formula & symmetry & system & method & remark & result & experiment \\
\hline
LuZn3Hf3F21 & C2/c & - & DFT (r2SCAN) & - & magnetic moment per atom 0.00 Bohr magnetons per atom & - \\
hafnium nitride (HfN) & P6$_3$/mmc & (10$\bar{1}$0)-oriented surface & DFT (r2SCAN) & - & γ$_{surf}$ 2.15 J/m^2 & - \\
TiGeO$_4$ & Cmmm & temperature: 300 & Boltzmann equation in PET-MAD, on a structure that the potential relaxed and DFT didn't & - & relative coherence contribution to the lattice thermal conductivity at 300 K (BTE, machine-learned potential) 2.89 %; 4ph share of the total scattering rate of heat-carrying phonons at 300 K (phonon BTE with an ML potential) 7.0 %; mean free path above which phonons carry half of the heat at 300 K (Boltzmann transport, machine-learned potential) 21.4 nm; BTE-calculated a-axis lattice thermal conductivity κ$_L$ at T = 300 K using a machine learning potential (MLP) 15.76 W/mK; κ$_{ph}$,b (300 K, MLIP + BTE) 12.71 W/mK; lattice thermal conductivity κ$_L$ in the c direction at 300 K from the phonon BTE with a machine learning interatomic potential 25.04 W/mK & - \\
ZnCu$_2$SiSe$_4$ & I$\bar{4}$2m & - & DFT (r2SCAN) & - & G-modulus 31 GPa; Young modulus 82 GPa & - \\
calcium mercury silicide (CaHgSi) & F$\bar{4}$3m & - & r²SCAN+rVV10 & - & K$_0$ 53 GPa & - \\
magnesium iron palladium oxide (MgFe$_2$PdO$_6$) & Pna2$_1$ & - & r²SCAN+U & - & magnetic moment per atom 0.00 Bohr magnetons per atom & - \\
lead tin sulfide (PbSnS$_2$) & P2$_1$/m & temperature: 600, bands: hse06, carriers: electrons, doping: 19 & AMSET without the carriers' screening of phonons (r²SCAN's bands fitted to HSE06's, without spin-orbit coupling) & - & thermoelectric power from AMSET for 10¹⁹ electrons/cm³ at 600 K -333 μV K⁻¹; maximum n-type power factor at 600 K (AMSET) 32.0 μW/(cm K²); AMSET-calculated best-axis power factor (PF) at 600 K, maximized over electron concentration 55.9 μW/(cm K²); AMSET n-type PF_best/PF_worst at 600 K and the optimal doping for the best axis 2.8; zT_max (n-type, 600 K, assumed κ$_{lat}$) 0.66 & - \\
scandium iridium germanide (Sc$_2$Ir$_5$Ge) & Pbam & - & DFT (r2SCAN) & - & K$_0$ 238 GPa & - \\
copper oxide (CuO) & P$\bar{1}$ & gap: own, wavelength: 589, thickness: 30 & r²SCAN+U with independent particles and r²SCAN+U's gap, at long wavelengths & - & zero-frequency IPA refractive index n(0) 2.74; independent-particle birefringence Δn in the long-wavelength limit 0.502 & CuO (tenorite, C2/c): refractive index 2.63 (at 589 nm), size of the birefringence 0.54 (single crystal) \\
NaPd$_3$Hg$_5$ intermetallic & Aem2 & (3 2 2)-oriented surface & DFT (r2SCAN) & - & γ$_{surf}$ 0.63 J/m^2 & - \\
LaAuAl3 & I4mm & - & DFT (r2SCAN) & - & K$_0$ 92 GPa & - \\
fluorite-type Al$_2$Cu & - & spin-orbit: if heavy & phonons alone in r²SCAN, at 300 K & - & r2SCAN electron-phonon resistivity at 300 K, SOC-corrected where applicable 4.08 μΩ·cm; electronic mean free path ℓ at T = 300 K from r²SCAN, with any spin–orbit coupling correction included 23.8 nm & - \\
rubidium indium bromide (RbInBr$_2$) & Pnma & - & DFT (r2SCAN) & - & calculated Kane energy E$_P$ of the lowest direct interband transition 0.00 eV & - \\
Mg$_3$B$_4$O & R$\bar{3}$m & - & DFT (r2SCAN) & - & V/N 9.6 Å^3/atom & - \\
magnesium vanadium oxide (Mg$_4$VO$_5$) & R$\bar{3}$m & temperature: 300 & Boltzmann equation in r²SCAN+U & without scattering by spins & average κ$_{lat}$ (r2SCAN+U, 300 K) 27.4 W/mK; lowest directional κ$_L$ at 300 K (r2SCAN+U, phonon BTE) 19.59 W/mK; ratio of κ$_{ph}$ along the most conductive direction to that along the least conductive (300 K, Boltzmann equation, r²SCAN+U) 1.59 & - \\
copper tantalum oxide (CuTaO$_3$) & R$\bar{3}$c & - & r²SCANh & - & V/N 10.9 Å^3/atom & - \\
magnesium tantalum oxide (MgTa$_2$O$_4$) & Pnnm & - & DFT (r2SCAN) & - & G-modulus 131 GPa; Young modulus 320 GPa & - \\
LiBa2Bi & Fm-3m & - & r²SCANh & - & density 5.18 g/cm^3; energy relative to competing phases 136 meV/atom & - \\
MoAs$_2$Te$_2$ & P3m1 & - & hybrid DFT (HSE06) & - & calculated direct band gap 1.42 eV & - \\
YAg intermetallic & Cmcm & - & DFT (r2SCAN) & - & net transport spin polarization along the majority-spin direction 0.00 %; lowest Drude plasma frequency in any crystal direction 3.41 eV; maximum plasma frequency over all directions 3.72 eV; resistivity–MFP product 14.9 10⁻¹⁶ Ω m²; best-axis ρλ product 13.5 10⁻¹⁶ Ω m²; ρ × λ (worst-case axis) 17.0 10⁻¹⁶ Ω m² & - \\
molybdenum rhenium silicide (Mo$_4$ReSi$_3$) & I4/mcm & - & DFT (r2SCAN) & - & V/N 14.1 Å^3/atom & - \\
silver indium selenide (Ag$_2$In$_4$Se$_7$) & C2 & - & DFT (r2SCAN) & - & G-modulus 14 GPa; Young modulus 37 GPa & - \\
Bi2AsS2 & C2/m & - & Boltzmann equation in r²SCAN+rVV10 & - & ratio of coherence conductivity κ$_c$ to total lattice thermal conductivity κ$_L$ at 300 K (BTE with the r2SCAN functional) 6.00 %; lattice thermal conductivity anisotropy ratio κ$_{max}$/κ$_{min}$ at 300 K (BTE, r2SCAN) 2.94; lattice thermal conductivity along the least conductive direction at 300 K (dispersion-corrected r2SCAN) 1.18 W/mK; average frequency-normalised phonon broadening at 300 K from r2SCAN including dispersion interactions 3.1 %; BTE-calculated mean phonon thermal conductivity κ$_{ph}$ at 300 K using the r²SCAN functional 2.00 W/mK & - \\
Nb$_4$MoGaAl$_2$ intermetallic & Fmmm & - & anisotropic Eliashberg theory in r²SCAN & - & r2SCAN superconducting critical temperature from the anisotropic Eliashberg equations with any spin–orbit coupling (SOC) correction applied 4.5 K & - \\